Computed values

According to dielectric-dependent r2SCAN hybrid on r2SCAN geometries, Ga on Al's site at the Al core of the 30° Shockley partial in AlSb (F-43m) (Burgers vector 1/6⟨112⟩, line along ⟨110⟩, glide plane (111), core structure: glide set, with its core atoms paired along the line, one defect per 17.5 Å of line) (remark: the same calculation in r2SCAN missed its lab check in Si) has a binding energy to the dislocation (positive if they attract, charge 0) of 0.21 eV.
According to r²SCAN, Si on As's site at the Ga core of the Lomer edge dislocation in As1 Ga1 (F-43m, cubic) (Burgers vector 1/2⟨110⟩, line along ⟨110⟩, glide plane (001), core structure: 5/7 ring, one defect per 16.0 Å of line) (remark: this method missed its lab check in Si; may be much too strong, as the cell's other dislocations add to the shear; the clean dislocation would itself be charged; includes the potential of a charged line, which depends on the cell; the crystal between the cell's cores is strongly sheared) has a binding energy to the dislocation (positive if they attract, charge -1) of 0.11 eV.